Relaxed structures from a DFT study of an N vacancy near the interface of pseudomorphic Al0.5Ga0.5N on GaN(0001)

They can include metastable forms and reference structures, such as a clean host or a free molecule. Learned potentials proposed many of the starting structures, and made any amorphous part.

A periodic cell (Al40Ga120N159, charge +1), relaxed in r2SCAN:
319
Lattice="12.7344 0 0 0 11.0283 0 0 0 25.6158" pbc="T T T"
N 0 1.84 0.726
N 3.18 1.838 0.68
N 6.366 1.84 0.724
N 9.547 1.837 0.681
N 1.589 4.594 0.68
N 4.773 4.596 0.724
N 7.953 4.593 0.678
N 11.142 4.596 0.726
N 3.183 7.353 0.725
N 6.361 7.35 0.678
N 9.55 7.353 0.727
N 12.731 7.351 0.681
N 1.592 10.111 0.727
N 4.771 10.109 0.68
N 7.958 10.11 0.727
N 11.139 10.108 0.682
Ga 4.768 0.916 1.343
Ga 11.134 0.916 1.343
Ga 3.176 3.673 1.345
Ga 9.542 3.673 1.341
Ga 1.584 6.43 1.343
Ga 7.95 6.43 1.341
Ga 6.359 9.187 1.341
Ga 12.727 9.188 1.343
Ga 1.595 0.923 1.356
Ga 7.962 0.922 1.354
Ga 0.003 3.68 1.355
Ga 6.37 3.68 1.354
Ga 4.778 6.436 1.355
Ga 11.145 6.437 1.354
Ga 3.187 9.194 1.354
Ga 9.554 9.193 1.355
N 1.592 0.921 3.306
N 4.771 0.919 3.298
N 7.959 0.921 3.305
N 11.139 0.919 3.298
N 0 3.678 3.306
N 3.18 3.676 3.299
N 6.367 3.678 3.305
N 9.547 3.676 3.297
N 1.588 6.433 3.298
N 4.775 6.435 3.305
N 7.955 6.433 3.297
N 11.143 6.435 3.306
N 3.184 9.192 3.305
N 6.363 9.19 3.297
N 9.551 9.192 3.306
N 12.731 9.19 3.299
Ga 3.183 1.839 3.941
Ga 6.364 1.838 3.937
Ga 9.55 1.84 3.939
Ga 12.732 1.838 3.937
Ga 1.591 4.596 3.941
Ga 4.773 4.595 3.937
Ga 7.958 4.596 3.939
Ga 11.14 4.595 3.937
Ga -0.001 7.354 3.94
Ga 3.181 7.353 3.937
Ga 6.366 7.353 3.939
Ga 9.548 7.352 3.936
Ga 1.589 10.109 3.937
Ga 4.774 10.11 3.94
Ga 7.956 10.11 3.936
Ga 11.142 10.111 3.94
N -0.001 1.839 5.894
N 3.183 1.84 5.896
N 6.365 1.839 5.894
N 9.55 1.84 5.895
N 1.591 4.597 5.896
N 4.774 4.596 5.894
N 7.958 4.596 5.895
N 11.141 4.596 5.894
N -0.001 7.354 5.896
N 3.182 7.354 5.894
N 6.366 7.354 5.895
N 9.549 7.353 5.893
N 1.591 10.111 5.894
N 4.774 10.111 5.896
N 7.957 10.111 5.893
N 11.142 10.111 5.896
Ga 1.59 0.92 6.529
Ga 4.774 0.921 6.529
Ga 7.957 0.92 6.527
Ga 11.142 0.921 6.528
Ga 3.183 3.678 6.529
Ga 6.365 3.677 6.528
Ga 9.55 3.678 6.528
Ga 12.733 3.677 6.529
Ga 1.591 6.435 6.529
Ga 4.774 6.434 6.528
Ga 7.958 6.435 6.527
Ga 11.141 6.434 6.528
Ga -0.001 9.192 6.529
Ga 3.182 9.191 6.529
Ga 6.366 9.192 6.528
Ga 9.549 9.191 6.527
N 1.591 0.921 8.489
N 4.774 0.921 8.486
N 7.957 0.921 8.487
N 11.143 0.922 8.486
N -0.001 3.678 8.489
N 3.183 3.678 8.487
N 6.366 3.678 8.488
N 9.551 3.679 8.486
N 1.591 6.435 8.487
N 4.774 6.435 8.489
N 7.958 6.435 8.485
N 11.142 6.435 8.488
N 0 9.192 8.486
N 3.182 9.192 8.489
N 6.366 9.192 8.485
N 9.55 9.192 8.486
Ga -0.001 1.84 9.121
Ga 3.184 1.841 9.117
Ga 6.365 1.839 9.119
Ga 9.551 1.841 9.115
Ga 1.592 4.598 9.117
Ga 4.774 4.596 9.119
Ga 7.959 4.598 9.115
Ga 11.141 4.596 9.119
Ga 0.001 7.355 9.117
Ga 3.181 7.353 9.12
Ga 6.367 7.355 9.115
Ga 9.549 7.354 9.117
Ga 1.59 10.112 9.12
Ga 4.776 10.112 9.117
Ga 7.957 10.111 9.117
Ga 11.143 10.112 9.115
N -0.001 1.84 11.085
N 3.186 1.843 11.078
N 6.364 1.839 11.082
N 9.553 1.842 11.074
N 1.595 4.599 11.078
N 4.773 4.596 11.082
N 7.961 4.598 11.075
N 11.142 4.595 11.082
N 0.003 7.355 11.077
N 3.18 7.353 11.083
N 6.368 7.356 11.075
N 9.548 7.353 11.079
N 1.589 10.113 11.083
N 4.777 10.114 11.077
N 7.956 10.11 11.078
N 11.145 10.113 11.074
Ga 1.595 0.924 11.707
Ga 4.772 0.921 11.716
Ga 7.961 0.922 11.7
Ga 11.141 0.92 11.711
Ga 0.003 3.681 11.707
Ga 3.182 3.678 11.713
Ga 6.369 3.68 11.702
Ga 9.549 3.677 11.712
Ga 1.589 6.433 11.716
Ga 4.777 6.436 11.702
Ga 7.957 6.435 11.711
Ga 11.143 6.437 11.701
Ga 3.185 9.194 11.701
Ga 6.365 9.192 11.711
Ga 9.552 9.193 11.7
Ga 12.732 9.192 11.712
N 1.629 0.945 13.671
N 4.742 0.907 13.693
N 7.992 0.94 13.658
N 11.113 0.904 13.683
N 0.038 3.7 13.671
N 3.155 3.662 13.69
N 6.398 3.698 13.664
N 9.521 3.661 13.683
N 1.562 6.414 13.693
N 7.929 6.418 13.682
N 4.807 6.452 13.664
N 11.174 6.455 13.659
N 3.215 9.212 13.66
N 6.336 9.175 13.682
N 9.583 9.211 13.658
N 12.705 9.176 13.684
Ga 0 1.841 14.271
Al 3.187 1.85 14.268
Ga 6.373 1.84 14.267
Al 9.552 1.841 14.257
Al 1.601 4.596 14.268
Ga 4.776 4.598 14.268
Al 7.962 4.599 14.257
Ga 11.144 4.6 14.269
Al -0.001 7.356 14.257
Ga 3.186 7.358 14.267
Al 6.37 7.355 14.256
Ga 9.552 7.356 14.268
Ga 1.594 10.113 14.269
Al 4.777 10.111 14.257
Ga 7.962 10.112 14.268
Al 11.142 10.112 14.257
N 3.157 1.838 16.191
N 9.519 1.821 16.156
N 0.03 1.858 16.237
N 6.401 1.856 16.232
N 1.576 4.575 16.191
N 4.807 4.615 16.245
N 7.927 4.578 16.157
N 11.176 4.615 16.235
N 6.335 7.334 16.156
N 12.7 7.338 16.157
N 3.213 7.376 16.233
N 9.58 7.371 16.232
N 1.623 10.133 16.235
N 4.744 10.092 16.157
N 7.989 10.127 16.231
N 11.109 10.094 16.156
Al 1.591 0.926 16.788
Ga 4.782 0.91 16.786
Al 7.968 0.92 16.791
Ga 11.132 0.916 16.796
Al 0.001 3.677 16.788
Al 6.38 3.676 16.786
Ga 9.544 3.672 16.793
Ga 1.583 6.446 16.786
Al 4.78 6.446 16.786
Ga 7.953 6.431 16.795
Al 11.144 6.439 16.792
Al 3.188 9.199 16.791
Ga 6.364 9.186 16.794
Al 9.555 9.194 16.792
Ga 12.723 9.193 16.792
Ga 3.195 3.685 16.85
N 1.623 0.945 18.687
N 7.995 0.937 18.688
N 0.032 3.695 18.687
N 6.393 3.689 18.684
N 4.799 6.45 18.684
N 11.174 6.455 18.689
N 3.217 9.214 18.689
N 9.585 9.211 18.689
N 4.76 0.886 18.753
N 11.111 0.905 18.759
N 9.512 3.656 18.757
N 1.552 6.439 18.753
N 7.924 6.412 18.757
N 6.337 9.163 18.756
N 12.697 9.181 18.756
Ga 6.388 1.837 19.334
Al 9.544 1.834 19.331
Ga 12.731 1.84 19.34
Ga 4.783 4.6 19.3
Al 7.952 4.596 19.33
Ga 11.122 4.607 19.334
Al 6.367 7.345 19.33
Ga 3.192 7.367 19.334
Ga 9.552 7.36 19.331
Al 12.709 7.37 19.331
Ga 1.591 10.097 19.334
Al 4.782 10.084 19.331
Ga 7.968 10.11 19.332
Al 11.131 10.112 19.331
Al 3.193 1.697 19.35
Al 1.469 4.676 19.35
N 3.146 1.824 21.203
N 9.512 1.817 21.22
N 1.558 4.572 21.203
N 7.917 4.573 21.217
N 6.326 7.328 21.217
N 12.696 7.332 21.219
N 4.737 10.089 21.219
N 11.104 10.089 21.221
N 0.028 1.856 21.291
N 6.397 1.853 21.288
N 4.789 4.604 21.258
N 11.171 4.613 21.288
N 3.21 7.373 21.287
N 9.578 7.369 21.29
N 1.621 10.13 21.289
N 7.987 10.125 21.29
Al 1.583 0.919 21.87
Ga 4.779 0.908 21.872
Al 7.964 0.918 21.868
Ga 11.125 0.911 21.869
Ga 3.173 3.672 21.865
Al 6.37 3.674 21.858
Ga 9.535 3.669 21.867
Al 12.726 3.672 21.87
Ga 1.581 6.444 21.872
Al 4.774 6.438 21.858
Ga 7.947 6.427 21.866
Al 11.141 6.437 21.868
Al 3.186 9.196 21.869
Ga 6.359 9.181 21.867
Al 9.552 9.191 21.867
Ga 12.719 9.188 21.87
N 6.395 3.699 23.748
N 4.807 6.449 23.748
N 1.627 0.941 23.754
N 4.736 0.9 23.817
N 7.991 0.94 23.758
N 11.106 0.9 23.821
N 0.035 3.698 23.754
N 3.144 3.655 23.81
N 9.513 3.656 23.82
N 1.555 6.411 23.817
N 7.921 6.413 23.819
N 11.176 6.454 23.757
N 3.217 9.21 23.757
N 6.329 9.169 23.819
N 9.584 9.211 23.758
N 12.698 9.171 23.821
Ga 0.002 1.841 24.397
Al 3.177 1.836 24.405
Ga 6.371 1.843 24.395
Al 9.544 1.836 24.403
Al 1.585 4.593 24.405
Ga 4.777 4.598 24.396
Al 7.951 4.594 24.4
Ga 11.143 4.6 24.396
Al 6.361 7.348 24.4
Ga 3.188 7.354 24.395
Ga 9.552 7.356 24.396
Al 12.727 7.351 24.404
Ga 1.595 10.111 24.397
Al 4.77 10.106 24.403
Ga 7.962 10.111 24.396
Al 11.136 10.107 24.404

A periodic cell (Al40Ga120N159, charge +3), relaxed in HSE06:
319
Lattice="12.7344 0 0 0 11.0283 0 0 0 25.6158" pbc="T T T"
N 0.001 1.839 0.736
N 3.181 1.841 0.686
N 6.369 1.839 0.736
N 9.548 1.837 0.687
N 1.592 4.593 0.685
N 4.774 4.595 0.731
N 7.956 4.594 0.688
N 11.144 4.597 0.732
N 3.185 7.354 0.736
N 6.365 7.351 0.688
N 9.552 7.353 0.728
N 12.732 7.351 0.688
N 1.594 10.111 0.734
N 4.772 10.108 0.69
N 7.96 10.11 0.73
N 11.141 10.108 0.686
Ga 1.597 0.923 1.368
Ga 4.769 0.917 1.356
Ga 7.965 0.921 1.367
Ga 11.135 0.915 1.354
Ga 0.005 3.68 1.367
Ga 3.178 3.674 1.359
Ga 6.373 3.68 1.368
Ga 9.545 3.673 1.354
Ga 1.585 6.43 1.355
Ga 4.781 6.437 1.368
Ga 7.954 6.431 1.353
Ga 11.146 6.437 1.366
Ga 3.188 9.195 1.371
Ga 6.362 9.188 1.354
Ga 9.556 9.193 1.363
Ga 12.727 9.188 1.354
N 1.594 0.921 3.313
N 4.772 0.919 3.305
N 7.96 0.92 3.312
N 11.14 0.918 3.304
N 0.002 3.678 3.312
N 3.181 3.675 3.307
N 6.367 3.678 3.312
N 9.548 3.676 3.303
N 1.59 6.431 3.305
N 4.776 6.433 3.313
N 7.956 6.432 3.303
N 11.144 6.434 3.311
N 3.185 9.191 3.315
N 6.364 9.189 3.304
N 9.552 9.191 3.309
N 12.732 9.189 3.304
Ga 3.184 1.839 3.95
Ga 6.365 1.838 3.944
Ga 9.551 1.839 3.945
Ga 12.733 1.838 3.944
Ga 1.592 4.596 3.949
Ga 4.774 4.595 3.946
Ga 7.959 4.596 3.946
Ga 11.141 4.595 3.942
Ga 0 7.353 3.946
Ga 3.182 7.351 3.945
Ga 6.368 7.353 3.946
Ga 9.549 7.352 3.941
Ga 1.59 10.109 3.944
Ga 4.776 10.11 3.947
Ga 7.958 10.108 3.941
Ga 11.142 10.11 3.944
N 0 1.839 5.9
N 3.183 1.84 5.905
N 6.365 1.838 5.901
N 9.55 1.838 5.898
N 1.592 4.595 5.904
N 4.773 4.594 5.903
N 7.958 4.595 5.9
N 11.142 4.595 5.898
N 0.001 7.352 5.9
N 3.182 7.351 5.901
N 6.366 7.352 5.9
N 9.55 7.352 5.896
N 1.591 10.11 5.9
N 4.775 10.111 5.901
N 7.958 10.109 5.896
N 11.142 10.109 5.898
Ga 1.591 0.919 6.53
Ga 4.774 0.92 6.53
Ga 7.958 0.918 6.525
Ga 11.142 0.919 6.525
Ga -0.001 3.676 6.529
Ga 3.183 3.676 6.533
Ga 6.366 3.676 6.529
Ga 9.55 3.676 6.525
Ga 1.591 6.433 6.53
Ga 4.775 6.433 6.53
Ga 7.959 6.434 6.525
Ga 11.141 6.433 6.525
Ga 3.182 9.19 6.526
Ga 6.367 9.191 6.526
Ga 9.55 9.19 6.525
Ga 12.733 9.191 6.526
N 1.592 0.92 8.496
N 4.772 0.92 8.494
N 7.958 0.918 8.488
N 11.141 0.919 8.485
N 0 3.677 8.496
N 3.183 3.676 8.5
N 6.364 3.677 8.496
N 9.55 3.676 8.485
N 1.59 6.431 8.494
N 4.774 6.431 8.496
N 7.959 6.434 8.485
N 11.14 6.433 8.488
N 3.182 9.19 8.489
N 6.367 9.191 8.486
N 9.549 9.19 8.487
N 12.733 9.191 8.486
Ga 3.183 1.838 9.115
Ga 6.368 1.836 9.107
Ga 9.551 1.839 9.106
Ga 12.729 1.836 9.108
Ga 1.591 4.595 9.115
Ga 4.774 4.594 9.116
Ga 7.962 4.597 9.105
Ga 11.138 4.596 9.108
Ga 3.181 7.353 9.108
Ga 6.371 7.354 9.105
Ga 9.549 7.353 9.109
Ga 12.731 7.354 9.105
Ga 1.589 10.106 9.108
Ga 4.776 10.107 9.106
Ga 7.958 10.108 9.109
Ga 11.141 10.11 9.106
N 3.185 1.841 11.1
N 6.367 1.834 11.078
N 9.552 1.84 11.072
N 12.727 1.835 11.078
N 1.595 4.595 11.099
N 4.77 4.592 11.104
N 7.963 4.598 11.071
N 11.137 4.596 11.077
N 3.179 7.354 11.079
N 6.372 7.354 11.072
N 9.547 7.351 11.077
N 12.731 7.355 11.072
N 1.587 10.104 11.078
N 4.777 10.107 11.073
N 7.957 10.108 11.077
N 11.142 10.111 11.072
Ga 1.58 0.912 11.68
Ga 4.783 0.909 11.69
Ga 7.965 0.917 11.686
Ga 11.135 0.915 11.697
Ga 3.179 3.674 11.7
Ga 6.382 3.671 11.676
Ga 9.548 3.673 11.697
Ga 12.722 3.672 11.68
Ga 1.584 6.445 11.689
Ga 4.779 6.448 11.676
Ga 7.959 6.433 11.698
Ga 11.139 6.435 11.687
Ga 3.184 9.194 11.687
Ga 6.369 9.189 11.697
Ga 9.551 9.19 11.688
Ga 12.726 9.19 11.697
N 0.013 3.688 13.65
N 6.415 3.686 13.65
N 1.608 0.925 13.651
N 4.757 0.888 13.675
N 7.991 0.936 13.654
N 11.11 0.902 13.678
N 9.52 3.656 13.678
N 1.554 6.433 13.675
N 7.929 6.414 13.679
N 4.809 6.471 13.651
N 11.169 6.45 13.655
N 3.212 9.209 13.658
N 6.342 9.173 13.679
N 9.58 9.207 13.653
N 12.697 9.175 13.679
N 3.153 3.659 13.781
Al 3.183 1.771 14.192
Ga 6.379 1.831 14.25
Al 9.55 1.836 14.242
Al 1.533 4.628 14.191
Ga 4.842 4.633 14.189
Al 7.971 4.598 14.241
Ga 3.182 7.361 14.25
Al 6.38 7.361 14.241
Al 12.718 7.361 14.239
Al 4.781 10.095 14.241
Al 11.134 10.111 14.242
Ga 12.725 1.834 14.251
Ga 11.131 4.6 14.251
Ga 9.551 7.357 14.255
Ga 1.585 10.098 14.252
Ga 7.966 10.112 14.253
N 3.154 1.79 16.142
N 9.518 1.818 16.149
N 1.535 4.595 16.142
N 12.696 7.336 16.15
N 11.105 10.095 16.148
N 0.03 1.856 16.229
N 6.393 1.854 16.229
Ga 3.18 3.675 16.208
N 4.817 4.62 16.225
N 7.925 4.576 16.15
N 11.17 4.612 16.226
N 6.336 7.331 16.15
N 3.21 7.366 16.231
N 9.577 7.369 16.228
N 1.619 10.124 16.228
N 4.744 10.085 16.152
N 7.989 10.128 16.224
Al 1.58 0.912 16.765
Ga 4.787 0.898 16.764
Al 7.97 0.918 16.779
Ga 11.127 0.912 16.782
Al 6.386 3.669 16.762
Ga 9.542 3.664 16.765
Al 12.721 3.671 16.765
Ga 7.956 6.428 16.778
Al 11.139 6.437 16.774
Ga 1.575 6.454 16.763
Al 4.782 6.453 16.762
Al 3.187 9.195 16.776
Ga 6.372 9.186 16.768
Al 9.554 9.194 16.779
Ga 12.712 9.192 16.765
N 1.608 0.925 18.674
N 4.771 0.867 18.741
N 7.992 0.942 18.682
N 9.518 3.641 18.737
N 0.016 3.688 18.673
N 6.42 3.682 18.674
N 11.174 6.448 18.683
N 1.541 6.46 18.741
N 4.813 6.481 18.675
N 3.218 9.21 18.686
N 6.361 9.174 18.737
N 9.585 9.211 18.681
N 12.678 9.188 18.736
N 11.113 0.908 18.751
N 7.927 6.405 18.752
Ga 6.397 1.824 19.349
Al 9.546 1.826 19.328
Ga 12.723 1.833 19.349
Al 8.011 4.591 19.325
Ga 11.079 4.604 19.328
Al 6.41 7.395 19.325
Ga 9.555 7.369 19.33
Al 12.676 7.407 19.323
Al 4.81 10.045 19.324
Ga 1.561 10.051 19.329
Ga 7.984 10.122 19.329
Al 11.119 10.12 19.327
Ga 3.187 7.372 19.35
Al 3.18 1.365 19.465
Al 1.179 4.831 19.465
Ga 5.16 4.818 19.455
N 3.147 1.814 21.218
N 9.515 1.818 21.216
N 1.552 4.578 21.217
N 7.919 4.571 21.209
N 6.328 7.328 21.208
N 12.701 7.33 21.208
N 4.739 10.093 21.209
N 11.105 10.089 21.215
N 0.027 1.855 21.292
N 6.399 1.854 21.292
N 4.807 4.615 21.284
N 11.177 4.611 21.278
N 3.213 7.375 21.291
N 9.58 7.367 21.283
N 1.622 10.133 21.279
N 7.989 10.126 21.284
Al 1.563 0.912 21.904
Ga 4.803 0.898 21.909
Al 7.976 0.914 21.878
Ga 11.119 0.905 21.88
Ga 3.169 3.669 21.866
Al 6.402 3.658 21.903
Ga 9.539 3.661 21.881
Al 12.711 3.658 21.903
Ga 7.954 6.428 21.877
Al 11.142 6.439 21.875
Ga 1.582 6.469 21.909
Al 4.779 6.473 21.903
Al 3.189 9.205 21.881
Ga 6.367 9.186 21.88
Al 9.555 9.191 21.873
Ga 12.71 9.19 21.882
N 1.626 0.94 23.767
N 4.742 0.9 23.83
N 7.993 0.94 23.76
N 11.108 0.9 23.822
N 0.035 3.696 23.767
N 3.149 3.657 23.795
N 6.401 3.696 23.767
N 9.516 3.658 23.82
N 1.558 6.415 23.829
N 7.923 6.413 23.818
N 4.809 6.454 23.767
N 11.179 6.453 23.756
N 3.218 9.212 23.759
N 6.331 9.17 23.819
N 9.585 9.21 23.757
N 12.701 9.171 23.82
Ga -0.001 1.839 24.42
Al 3.178 1.835 24.42
Ga 6.38 1.839 24.422
Al 9.546 1.835 24.417
Al 1.586 4.592 24.42
Ga 4.782 4.599 24.416
Al 7.958 4.597 24.42
Ga 11.144 4.604 24.414
Ga 3.19 7.362 24.422
Al 6.368 7.351 24.42
Ga 9.556 7.358 24.407
Al 12.723 7.352 24.422
Ga 1.597 10.109 24.417
Al 4.771 10.102 24.423
Ga 7.967 10.112 24.409
Al 11.135 10.107 24.416

A periodic cell (Al40Ga120N159, charge +2, net moment 1 μB), relaxed in HSE06:
319
Lattice="12.7344 0 0 0 11.0283 0 0 0 25.6158" pbc="T T T"
N 0.001 1.839 0.73
N 3.181 1.839 0.682
N 6.368 1.839 0.73
N 9.548 1.837 0.683
N 1.591 4.593 0.682
N 4.774 4.595 0.727
N 7.955 4.594 0.683
N 11.144 4.596 0.728
N 3.185 7.353 0.73
N 6.364 7.351 0.683
N 9.552 7.353 0.727
N 12.732 7.351 0.684
N 1.593 10.111 0.729
N 4.772 10.108 0.685
N 7.959 10.11 0.727
N 11.14 10.108 0.683
Ga 4.769 0.916 1.347
Ga 11.136 0.915 1.346
Ga 3.177 3.673 1.349
Ga 9.544 3.673 1.345
Ga 1.585 6.43 1.347
Ga 7.953 6.43 1.345
Ga 6.362 9.187 1.346
Ga 12.727 9.188 1.346
Ga 1.596 0.922 1.36
Ga 7.964 0.921 1.359
Ga 0.004 3.679 1.359
Ga 6.372 3.679 1.36
Ga 4.78 6.436 1.36
Ga 11.146 6.436 1.359
Ga 3.188 9.194 1.361
Ga 9.555 9.193 1.357
N 1.593 0.92 3.308
N 4.772 0.918 3.3
N 7.959 0.92 3.307
N 11.14 0.918 3.299
N 0.001 3.677 3.308
N 3.181 3.675 3.301
N 6.367 3.677 3.308
N 9.548 3.675 3.299
N 1.589 6.431 3.3
N 4.776 6.434 3.308
N 7.956 6.432 3.299
N 11.143 6.434 3.307
N 3.184 9.191 3.309
N 6.364 9.189 3.299
N 9.552 9.191 3.306
N 12.732 9.189 3.3
Ga 3.184 1.839 3.943
Ga 6.365 1.838 3.938
Ga 9.551 1.839 3.94
Ga 12.732 1.838 3.938
Ga 1.592 4.596 3.943
Ga 4.774 4.595 3.94
Ga 7.959 4.596 3.941
Ga 11.141 4.595 3.938
Ga 0 7.353 3.941
Ga 3.182 7.351 3.939
Ga 6.367 7.353 3.941
Ga 9.549 7.352 3.937
Ga 1.59 10.109 3.939
Ga 4.776 10.11 3.942
Ga 7.957 10.108 3.937
Ga 11.142 10.11 3.94
N -0.001 1.838 5.896
N 3.183 1.839 5.899
N 6.365 1.838 5.896
N 9.55 1.838 5.896
N 1.592 4.595 5.899
N 4.774 4.595 5.897
N 7.958 4.595 5.897
N 11.142 4.595 5.895
N 0 7.352 5.897
N 3.182 7.352 5.897
N 6.366 7.352 5.897
N 9.55 7.352 5.894
N 1.591 10.11 5.896
N 4.775 10.11 5.897
N 7.958 10.109 5.894
N 11.142 10.109 5.896
Ga 1.591 0.919 6.527
Ga 4.775 0.919 6.527
Ga 7.958 0.918 6.525
Ga 11.142 0.919 6.525
Ga 3.183 3.676 6.529
Ga 6.366 3.676 6.527
Ga 9.55 3.676 6.525
Ga 12.733 3.676 6.527
Ga 1.591 6.433 6.528
Ga 4.774 6.433 6.527
Ga 7.959 6.434 6.525
Ga 11.141 6.433 6.525
Ga -0.001 9.191 6.525
Ga 3.182 9.19 6.526
Ga 6.367 9.191 6.525
Ga 9.55 9.19 6.525
N 1.591 0.919 8.491
N 4.774 0.919 8.489
N 7.958 0.919 8.487
N 11.142 0.919 8.485
N -0.001 3.676 8.491
N 3.183 3.676 8.492
N 6.365 3.676 8.491
N 9.55 3.676 8.485
N 1.591 6.432 8.489
N 4.774 6.432 8.491
N 7.958 6.433 8.485
N 11.141 6.433 8.487
N -0.001 9.191 8.485
N 3.182 9.19 8.488
N 6.367 9.191 8.485
N 9.55 9.19 8.486
Ga 3.184 1.838 9.114
Ga 6.367 1.837 9.112
Ga 9.551 1.839 9.109
Ga 12.731 1.837 9.113
Ga 1.591 4.596 9.113
Ga 4.774 4.594 9.116
Ga 7.961 4.596 9.109
Ga 11.14 4.595 9.112
Ga 3.181 7.352 9.112
Ga 6.369 7.353 9.109
Ga 9.549 7.352 9.112
Ga 12.733 7.353 9.109
Ga 1.589 10.108 9.112
Ga 4.776 10.109 9.109
Ga 7.958 10.108 9.112
Ga 11.142 10.11 9.109
N 3.185 1.84 11.085
N 6.365 1.836 11.08
N 9.552 1.84 11.073
N 12.73 1.836 11.081
N 1.594 4.596 11.085
N 4.772 4.593 11.09
N 7.962 4.597 11.073
N 11.139 4.594 11.079
N 0 7.354 11.074
N 3.18 7.352 11.081
N 6.37 7.354 11.073
N 9.547 7.351 11.078
N 1.588 10.107 11.08
N 4.777 10.109 11.074
N 7.956 10.108 11.078
N 11.143 10.111 11.073
Ga 1.588 0.917 11.691
Ga 4.777 0.914 11.7
Ga 7.963 0.918 11.692
Ga 11.137 0.916 11.704
Ga 3.18 3.675 11.704
Ga 6.375 3.675 11.687
Ga 9.548 3.674 11.704
Ga 12.729 3.675 11.691
Ga 1.586 6.438 11.7
Ga 4.778 6.441 11.687
Ga 7.958 6.432 11.704
Ga 11.141 6.435 11.693
Ga 3.184 9.193 11.693
Ga 6.367 9.189 11.704
Ga 9.552 9.191 11.693
Ga 12.729 9.19 11.704
N 1.618 0.933 13.66
N 4.749 0.897 13.683
N 7.99 0.937 13.656
N 11.112 0.902 13.681
N 0.025 3.693 13.659
N 3.154 3.659 13.717
N 6.404 3.691 13.657
N 9.521 3.658 13.681
N 1.559 6.422 13.683
N 7.929 6.415 13.681
N 4.807 6.458 13.658
N 11.171 6.451 13.657
N 3.213 9.209 13.659
N 6.339 9.173 13.681
N 9.581 9.208 13.656
N 12.702 9.174 13.681
Al 3.183 1.813 14.22
Al 9.55 1.837 14.25
Al 1.569 4.608 14.22
Ga 4.803 4.611 14.22
Al 7.965 4.597 14.248
Al 6.374 7.356 14.248
Al 12.725 7.357 14.247
Al 4.778 10.102 14.248
Al 11.138 10.11 14.249
Ga 6.376 1.835 14.257
Ga 12.73 1.837 14.26
Ga 11.137 4.6 14.26
Ga 3.184 7.359 14.257
Ga 9.552 7.356 14.262
Ga 1.59 10.105 14.26
Ga 7.964 10.111 14.261
N 3.155 1.809 16.162
N 9.519 1.819 16.154
N 0.03 1.856 16.232
N 6.396 1.853 16.23
N 1.552 4.586 16.161
N 4.813 4.617 16.234
N 7.926 4.577 16.154
N 11.172 4.613 16.23
N 6.335 7.332 16.154
N 12.699 7.335 16.154
N 3.211 7.369 16.232
N 9.578 7.369 16.23
N 1.62 10.127 16.232
N 4.744 10.088 16.155
N 7.988 10.127 16.228
N 11.108 10.093 16.153
Ga 3.184 3.677 16.507
Al 1.582 0.915 16.777
Ga 4.788 0.9 16.777
Al 7.97 0.918 16.786
Ga 11.128 0.912 16.79
Al 6.388 3.67 16.775
Ga 9.542 3.668 16.782
Al 12.724 3.672 16.777
Ga 7.954 6.429 16.788
Al 11.142 6.438 16.784
Ga 1.578 6.453 16.777
Al 4.781 6.454 16.775
Al 3.188 9.197 16.784
Ga 6.367 9.185 16.783
Al 9.555 9.193 16.786
Ga 12.717 9.191 16.781
N 1.616 0.934 18.68
N 4.764 0.879 18.746
N 7.993 0.94 18.685
N 0.024 3.691 18.68
N 6.41 3.685 18.679
N 9.517 3.651 18.748
N 1.549 6.446 18.747
N 4.807 6.467 18.68
N 11.174 6.452 18.686
N 3.217 9.209 18.688
N 6.347 9.169 18.748
N 9.585 9.211 18.685
N 12.691 9.182 18.748
N 11.113 0.906 18.755
N 7.927 6.41 18.755
Ga 6.393 1.83 19.342
Al 9.545 1.831 19.329
Ga 12.727 1.836 19.344
Al 7.982 4.596 19.33
Ga 11.107 4.608 19.333
Ga 3.189 7.369 19.343
Al 6.389 7.369 19.33
Ga 9.555 7.365 19.331
Al 12.694 7.382 19.329
Ga 1.581 10.076 19.334
Al 4.791 10.067 19.33
Ga 7.976 10.116 19.331
Al 11.126 10.113 19.329
Al 3.186 1.566 19.399
Al 1.355 4.734 19.399
Ga 4.971 4.708 19.384
N 3.148 1.817 21.215
N 9.515 1.818 21.218
N 1.554 4.576 21.215
N 7.92 4.572 21.215
N 6.329 7.329 21.215
N 12.699 7.332 21.215
N 4.74 10.09 21.216
N 11.106 10.089 21.218
N 0.029 1.856 21.29
N 6.397 1.854 21.289
N 4.802 4.611 21.28
N 11.173 4.612 21.285
N 3.212 7.372 21.289
N 9.579 7.368 21.287
N 1.621 10.129 21.285
N 7.988 10.126 21.287
Al 1.575 0.914 21.886
Ga 4.789 0.901 21.89
Al 7.971 0.917 21.873
Ga 11.123 0.908 21.874
Ga 3.17 3.67 21.865
Al 6.39 3.666 21.883
Ga 9.538 3.665 21.874
Al 12.719 3.667 21.886
Ga 7.951 6.427 21.872
Al 11.143 6.438 21.872
Ga 1.579 6.455 21.89
Al 4.779 6.458 21.884
Al 3.189 9.2 21.875
Ga 6.363 9.184 21.874
Al 9.555 9.192 21.87
Ga 12.715 9.188 21.875
N 1.627 0.94 23.761
N 4.74 0.9 23.823
N 7.992 0.94 23.758
N 11.108 0.9 23.82
N 0.035 3.697 23.76
N 3.148 3.656 23.802
N 6.399 3.697 23.759
N 9.515 3.657 23.82
N 1.557 6.413 23.823
N 7.923 6.413 23.818
N 4.808 6.452 23.759
N 11.177 6.453 23.757
N 3.218 9.211 23.758
N 6.331 9.17 23.82
N 9.585 9.21 23.757
N 12.7 9.171 23.82
Ga 0.001 1.84 24.407
Al 3.178 1.835 24.411
Ga 6.376 1.84 24.407
Al 9.546 1.836 24.409
Al 1.585 4.592 24.411
Ga 4.78 4.598 24.405
Al 7.955 4.595 24.41
Ga 11.144 4.601 24.404
Ga 3.189 7.358 24.408
Al 6.365 7.35 24.41
Ga 9.555 7.357 24.4
Al 12.725 7.351 24.412
Ga 1.596 10.11 24.406
Al 4.771 10.103 24.413
Ga 7.965 10.112 24.401
Al 11.136 10.107 24.409
